Computed values

4H-SiC [P6_3mc], Rh at an interstitial site (Rh_i), 4H polytype, charge +2, spin 1/2, about Cs symmetry, nucleus: C with 4 Si at 1.86 to 2.01 Å and 1 Rh at 2.22 Å, 2.22 Å from the atom with the most spin; DD-PBE0 on HSE06 geometries; isotropic ¹³C hyperfine coupling a: 43.5 MHz; axial ¹³C hyperfine coupling b (A∥ = a + 2b): 6.82 MHz; net spin on the atom (in its Voronoi cell): 0.070 electrons